With optPBE-vdW, we obtain for PbB$_2$SnO$_6$ (R$\bar{3}$, No. 148) (uniaxially strained by +2% along [0001]) a calculated min. direct gap of 3.730 eV.
Calculations on SrCaBi2O6 (R3) (-2.25% biaxial strain in the (10-10) plane) with HSE06 yield a calculated min. direct gap of 3.721 eV, an energy difference ΔE with respect to the unstrained lattice of 6.680 meV per atom and an avg. in-plane stress (+ = tension) of -3.205 GPa.
Calculations on InZnNO (Pmc2$_1$, No. 26) with r²SCAN yield a calculated min. direct gap of 0.489 eV.
Calculations on GaYZnSe$_2$STe (P1, No. 1) with TASK yield a calculated min. direct gap of 2.415 eV.
Calculations on ordered Ag$_2$S$_{0.5}$Se$_{0.5}$ (P4mm, No. 99) with PBEsol yield a calculated min. direct gap of 1.319 eV.
With HSE06, we obtain for InAlSb2 (R3m) (-1.5% biaxial strain in the (0001) plane) a calculated min. direct gap of 1.127 eV.
With HSE06, we obtain for HgTl2PbBr4 (C2/m) a calculated min. direct gap of 2.932 eV.
With HSE06, we obtain for In5GaAl2O12 (P1) a calculated min. direct gap of 3.634 eV.
Calculations on diantimony tritelluride (Sb$_2$Te$_3$) (Fdd2, No. 43) with LDA yield a calculated min. direct gap of 0.289 eV.
With LDA, we obtain for CsKRb2Mg4Sb4 (I4mm) a calculated min. direct gap of 1.145 eV.
Calculations on Zn$_2$BaP$_2$ (P$\bar{3}$m1, No. 164) (with the lattice vectors of SrZn$_2$P$_2$) with LDA yield a calculated min. direct gap of 0.752 eV.
With SCAN+rVV10, we obtain for BaCsP (P4/nmm, No. 129) a calculated min. direct gap of 1.416 eV.
Calculations on ScLuTe$_2$BrCl (Pmm2, No. 25) (biaxially strained by -3% in the (001) plane) with r²SCAN+rVV10 yield a calculated min. direct gap of 0.780 eV.
Calculations on AgKTe (P6$_3$/mmc, No. 194) with HSEsol yield a calculated min. direct gap of 1.310 eV.
Calculations on ordered Mg$_{0.5}$Hg$_{0.5}$S (R$\bar{3}$m, No. 166) with GW (G₀W₀@r²SCAN) yield a calculated min. direct gap of 3.704 eV.
Calculations on Cs2CaI4 (I4/mmm) (-0.8% biaxial strain in the (001) plane) with HSE06 yield a calculated min. direct gap of 4.968 eV.